## wurtzite ZnS, interstitial carbon
the study of a defect (r2SCAN, against HSE06's band edges) results
formation energy of the defect with the Fermi level at mid-gap, under growth conditions that favour it: 5.49 eV
formation energy of the interstitial with the Fermi level at midgap, referenced to the pure element: 5.49 eV

## BeSnAsP (space group Cc), Zr on Sn's site
the study of a defect (r2SCAN, against HSE06's band edges) results
formation energy of the defect with the Fermi level at mid-gap, under growth conditions that favour it: 2.05 eV

## InB$_{3}$O$_{6}$ (space group C2), interstitial copper
the study of a defect (r2SCAN, against HSE06's band edges, with one trapped carrier's self-interaction removed) results
formation energy of the defect with the Fermi level at mid-gap, under growth conditions that favour it: 0.84 eV
interstitial incorporation energy of copper from its elemental phase, with the Fermi level at the centre of the band gap: 0.84 eV

## LaNb$_{7}$O$_{12}$ (space group P2$_{1}$/c), interstitial hydrogen
the study of a defect (r2SCAN, against HSE06's band edges) results
formation energy of the defect with the Fermi level at mid-gap, under growth conditions that favour it: 0.10 eV